DFT results

We ran WC on monoclinic TiZr₂SnS₈ in C2/m, No. 12 (remark: doubtful: it includes the strain energy of another functional's geometry) and found that its E_mix (ref. TiSn₃S₈ and TiZr₃S₈, both R3̄m) is 33.70 meV atom⁻¹.